First-principles data

Task: estimate the GGA-PBEsol result for RuCoPt2Al6 [P3m1].
Answer: formation energy -0.70 eV/atom

Task: estimate the GGA-PBEsol result for magnesium silver cadmium telluride (MgAgCd₂Te₄) [Ama2, orthorhombic].
Answer: formation energy -0.34 eV/atom

Q: What does AM05 give for tin lead oxide (Sn₃PbO) [Cmcm, orthorhombic] (remark: doubtful: it includes the strain energy of another functional's geometry)?
A: The formation energy is -0.28 eV/atom.

Task: estimate the r²SCAN result for intermetallic Mg₂Y₃ [P4/mmm, tetragonal].
Answer: formation energy -0.10 eV/atom

Task: estimate the rev-vdW-DF2 result for WSbBi [C2/m, monoclinic] (remark: doubtful: it relaxed to a cell whose proportions differ from the given one's by over 8%).
Answer: formation energy 0.21 eV/atom

Task: estimate the r²SCAN result for manganese gallium carbide (Mn₅Ga₂C₃) [R-3m, rhombohedral] (remark: doubtful: it includes the strain energy of another functional's geometry).
Answer: formation energy -0.12 eV/atom

Task: estimate the HSE result for intermetallic ZrAgGa [P6₃/mmc, hexagonal].
Answer: formation energy -0.33 eV/atom

Q: What does r²SCAN give for MgSc₂SiSe₆ [R-3, rhombohedral]?
A: The formation energy is -1.26 eV/atom.

Task: estimate the GGA-PBEsol result for intermetallic MgFePdPt [Pmma, orthorhombic] (Pmma-type order, 75% pairs of dissimilar atoms).
Answer: formation energy -0.38 eV/atom

Q: What does r2SCAN+rVV10 give for CsAcTe2 [P63/mmc]?
A: The formation energy is -1.78 eV/atom.

Task: estimate the PET-MAD-S 1.6 (machine-learned potential) result for Ta₂TiSi₃C₆ [P3m1, trigonal].
Answer: formation energy -0.17 eV/atom

Q: What does AM05 give for YPt2Pb [P63/mmc] (remark: doubtful: it includes the strain energy of another functional's geometry)?
A: The formation energy is -0.74 eV/atom.

Task: estimate the TM result for intermetallic MgHfPtZn [P-42m, tetragonal] (remark: doubtful: it includes the strain energy of another functional's geometry).
Answer: formation energy -0.56 eV/atom

Task: estimate the r²SCAN result for Ge4SnSTe2Se2 [C2/m].
Answer: formation energy -0.10 eV/atom

Q: What does rVV10 give for copper indium antimonide (CuInSb) [I4mm, tetragonal]?
A: The formation energy is 0.18 eV/atom.

Q: What does rev-vdW-DF2 give for ordered Hf₀.₇₅Ti₀.₂₅Se₂ [R-3m, rhombohedral]?
A: The formation energy is -1.28 eV/atom.